{"formula": "A15 Mo₃Sn", "case": "-0.8% biaxial strain in the (110) plane", "xc": "DFT-PBEsol", "remark": "without LO-TO splitting", "top optical phonon [cm⁻¹]": 253}
{"formula": "Co₂Fe₇", "sg": "P-31m, no. 162", "xc": "EAM (force field)", "remark": "without LO-TO splitting", "top optical phonon [cm⁻¹]": 252}